Simulation summary

Compound; System; Theory; Remark; Result
α-cristobalite SiO2(101) at a single-silanol coverage of 4.9 groups/nm²; etch step (*O)SiF(CH3)2 + HF(g) + H2O(g) → *OH + H2O(g) + SiF2(CH3)2(g) (HF breaking the last Si-O back bond, with H2O as the proton's relay), in-plane cell area of 1.63 nm²; transition-state theory on rev-vdW-DF2//r2SCAN+rVV10; "r2SCAN+rVV10 missed its lab check on barriers; the products lie above the transition state"; "log10 of the elementary-step rate constant in s⁻¹ from the adsorbed state at T = 25 °C -1.7; log10 of the elementary-step rate constant in s⁻¹ from the adsorbed state at T = 250 °C 4.1; log10 of the elementary-step rate constant in s⁻¹ from the adsorbed state at T = 600 °C 7.2"
H-covered Si(111); "reaction Si(SiH3)4(g) + H* → Si(SiH3)3* + SiH4(g) (exchange with a surface group; the two bonds swap partners) at a surface Si atom, 1.15 nm² cell"; transition-state theory on r2SCAN+rVV10; not checked against measurements; "log10 k_ads→TS (k in s⁻¹) at 400 °C -7.9; log10 k_ads→TS (k in s⁻¹) at 600 °C -3.2; log10 k_ads→TS (k in s⁻¹) at 800 °C -0.2"
β-Si3N4(0001) (NH2: 6.0 nm⁻², NH: 6.0 nm⁻²); "etch step (*N)2SiF2 + HCl(g) + NH3(g) → (*N)SiClF2 + *NH + NH3(g) (HCl breaking the Si-N back bond, with NH3 as the proton's relay; once the site has reacted with 1 HF; the site also has a dative bond to *NH2), in-plane cell area of 1.50 nm²"; transition-state theory on HSE06-D3(BJ)//r2SCAN+rVV10; "r2SCAN+rVV10 missed its lab check on barriers; a higher saddle may lie on the way; other bonds change too; the saddle covers only a later part of the step"; "log10 of the elementary-step rate constant in s⁻¹ from the adsorbed state at T = 25 °C -35.6; log10 of the elementary-step rate constant in s⁻¹ from the adsorbed state at T = 250 °C -15.6; log10 of the elementary-step rate constant in s⁻¹ from the adsorbed state at T = 600 °C -4.9"
otherwise H-covered Ge(001)-2×1; "reaction SiH3* + H* → SiH2* + H2(g) (elimination from an adsorbed fragment; the group's H leaves with the other site's H) at neighbouring atoms of two dimers in one row (Ge-SiH3 and Ge-H), 2.56 nm² cell"; transition-state theory on rev-vdW-DF2//r2SCAN+rVV10; not checked against measurements; "common logarithm of the reaction rate constant over the barrier (s⁻¹) at T = 300 °C -4.2; common logarithm of the reaction rate constant over the barrier (s⁻¹) at T = 400 °C -1.3; common logarithm of the reaction rate constant over the barrier (s⁻¹) at T = 500 °C 0.8"
OH/H-terminated GaAs(110) (OH on every top Ga, H on every top As); etch step *Ga + *AsH + HF(g) + NH3(g) → *Ga-F + *AsH-H + NH3(g) (HF splitting its H-F bond over Ga and AsH, with NH3 as the proton's relay), cell area 1.35 nm²; transition-state theory on ωB97M-V//r2SCAN+rVV10; "not checked against measurements; the products lie above the transition state; the surface is metastable, as it has a lower form"; "decadic logarithm of the reaction rate constant in s⁻¹ for an intermediate passing over the barrier at 25 °C -18.3; decadic logarithm of the reaction rate constant in s⁻¹ for an intermediate passing over the barrier at 250 °C -4.0; decadic logarithm of the reaction rate constant in s⁻¹ for an intermediate passing over the barrier at 600 °C 3.8"
monoclinic ZrO2(-111) hydroxylated to 4.5 bridging OH/nm²; reaction O-H* + Zr(NEt2)4 → O-Zr(NEt2)3* + HNEt2 (first ligand exchange), simulation cell of area 1.33 nm²; transition-state theory on rev-vdW-DF2//r2SCAN+rVV10; "r2SCAN+rVV10 missed its lab check on barriers; a barrierless path may exist"; "log10 surface reaction rate constant (s⁻¹, from the adsorbed state, 100 °C) 11.5; log10 surface reaction rate constant (s⁻¹, from the adsorbed state, 200 °C) 11.7; log10 surface reaction rate constant (s⁻¹, from the adsorbed state, 300 °C) 11.9; log10 surface reaction rate constant (s⁻¹, from the adsorbed state, 400 °C) 12.0"
2×1-reconstructed silicon (001) surface passivated with hydrogen; "reaction GeH3SiH3(g) + H* → SiH3* + GeH4(g) (exchange with a surface group; the molecule's Si atom gives one of its own H atoms to the leaving group, and takes the surface's) at a surface Ge atom next to Si, simulation cell of area 2.36 nm²"; transition-state theory on HSE06-D3(BJ)//r2SCAN+rVV10 with a CCSD(T) cluster correction; not checked against measurements; "log10 surface reaction rate constant (s⁻¹, from the adsorbed state, 800 °C) 3.1; log10 surface reaction rate constant (s⁻¹, from the adsorbed state, 1000 °C) 4.7"
pristine Ta(110) surface; "reaction MoCl4* → MoCl3* + Cl* (further dissociation; following MoCl5 → MoCl4* + Cl*; the grafted Mo is bonded to four Ta of the surface), surface supercell of 1.23 nm²"; transition-state theory on r2SCAN+rVV10; "not checked against measurements; a lower path may exist; the starting surface has a lower form"; "common logarithm of the reaction rate constant over the barrier (s⁻¹) at T = 100 °C 11.3; common logarithm of the reaction rate constant over the barrier (s⁻¹) at T = 200 °C 11.7; common logarithm of the reaction rate constant over the barrier (s⁻¹) at T = 300 °C 11.9; common logarithm of the reaction rate constant over the barrier (s⁻¹) at T = 400 °C 12.0"